| crystal | space group | functional | remark | mean electron effective mass [m_e] |
|---|---|---|---|---|
| Bi2As2STe5 | R3m | HSE06 hybrid DFT | - | 0.14 |
| CsVBr6 | C2/m | HSE06 hybrid DFT | doubtful | 2.05 |
| Y3BiSe4F4 | P3m1 | rVV10 | - | 0.39 |
| MgHgIn2F10 | P-1 | DFT-LDA | - | 0.49 |
| Sr3Ca3Ga4As8 | C2 | r2SCAN+D3(BJ) | - | 0.35 |
| In2Se2S | Cm | r2SCAN+rVV10 | - | 0.14 |
| Ra2SrHf2O7 | I4/mmm | r2SCAN meta-GGA | - | 0.80 |
| Cd6SSe2Te3 | Pm | r2SCAN+rVV10 | - | 0.09 |
| BaCa2SeO6 | R-3 | DFT (PBEsol) | - | 0.64 |
| MgZn3S2Te2 | Amm2 | DFT (PBEsol) | - | 0.14 |
| Li2Ag2SeTe | P-6m2 | HSE06 hybrid DFT | - | 0.11 |
| LiAuO2 | Cmcm | PBEsol+D3(BJ) | - | 0.82 |